1. lanthanum palladium silicide La2PdSi3 (Pmm2), biaxially strained by +1% in the (001) plane: r2SCAN+SOC calculated energy gap 0.00 eV
2. O5 Rb2 S1 Se1 (P1): GW (G0W0 from HSE06) calculated energy gap 7.39 eV
3. magnesium selenide MgSe (Cmc2_1): LDA calculated energy gap 2.55 eV [measured: MgSe (zinc blende, F-43m): band gap 4.05 eV (300 K)]
4. magnesium vanadium germanide MgVGe (P4/nmm), external pressure of 2 GPa: r2SCAN calculated energy gap 0.00 eV
5. V-Mn-In compound VMnIn2 (F-43m): LDA (remark: doubtful) calculated energy gap 0.00 eV
6. Ga2 O6 Si1 Zn1 (P-3m1), using the ZnGa2GeO6 cell parameters: r2SCAN+D3(BJ) calculated energy gap 0.90 eV
7. ordered CdS0.25Te0.75 (R3m): HSE06 calculated energy gap 1.06 eV
8. ordered Mg0.5Cd0.5S (I4_1/amd): HSE06 calculated energy gap 1.84 eV